{"formula": "epsilon-Ni₃N", "case": "+2.4% biaxial strain in the (10-10) plane", "xc": "PBEsol+DMFT", "largest screened d-shell local moment in the paramagnetic phase [μ_B]": 0.100, "largest unscreened (instantaneous) d-shell local moment [μ_B]": 1.075, "mass enhancement factor": 1.573}
{"formula": "ZnIn₂Te₄", "sg": "R3m, #160", "xc": "LDA+U", "cell volume per atom [Å3/atom]": 31}